{"compound": "Ca2TeSe", "space_group": "R3m", "method": "DD-RSH-CAM with spin-orbit coupling", "calculated bandgap difference (lowest direct − fundamental, DD-RSH-CAM) [eV]": 0.00}
{"compound": "ZnMg3Te4", "space_group": "P-43m", "method": "DD-RSH-CAM with spin-orbit coupling", "calculated bandgap difference (lowest direct − fundamental, DD-RSH-CAM) [eV]": 0.00}
{"compound": "CaZnTeSe", "space_group": "R3m", "method": "DD-RSH-CAM with spin-orbit coupling", "calculated bandgap difference (lowest direct − fundamental, DD-RSH-CAM) [eV]": 0.03}
{"compound": "Al2BiS4", "space_group": "P4/nnc", "method": "DD-RSH-CAM with spin-orbit coupling", "calculated bandgap difference (lowest direct − fundamental, DD-RSH-CAM) [eV]": 0.09}
{"compound": "GaAlN2", "space_group": "Pna21", "method": "DD-RSH-CAM with spin-orbit coupling", "calculated bandgap difference (lowest direct − fundamental, DD-RSH-CAM) [eV]": 0.00}
{"compound": "AlK2F5", "space_group": "P4/mmm", "method": "DD-RSH-CAM", "calculated bandgap difference (lowest direct − fundamental, DD-RSH-CAM) [eV]": 0.04}
{"compound": "Ba2OTe", "space_group": "P4/nmm", "method": "DD-RSH-CAM with spin-orbit coupling", "calculated bandgap difference (lowest direct − fundamental, DD-RSH-CAM) [eV]": 0.00}
{"compound": "AlHg2AgS4", "space_group": "I-42m", "method": "DD-RSH-CAM with spin-orbit coupling", "calculated bandgap difference (lowest direct − fundamental, DD-RSH-CAM) [eV]": 0.03}
{"compound": "cotunnite-type TiO2", "space_group": "Pnma", "method": "DD-RSH-CAM", "calculated bandgap difference (lowest direct − fundamental, DD-RSH-CAM) [eV]": 0.08}
{"compound": "KGe2N3", "space_group": "Cmc21", "method": "DD-RSH-CAM with spin-orbit coupling", "calculated bandgap difference (lowest direct − fundamental, DD-RSH-CAM) [eV]": 0.00}
{"compound": "InNaTe2", "space_group": "I-42d", "method": "DD-RSH-CAM with spin-orbit coupling", "calculated bandgap difference (lowest direct − fundamental, DD-RSH-CAM) [eV]": 0.00}
{"compound": "AlInP2", "space_group": "P-4m2", "method": "DD-RSH-CAM with spin-orbit coupling", "calculated bandgap difference (lowest direct − fundamental, DD-RSH-CAM) [eV]": 0.22}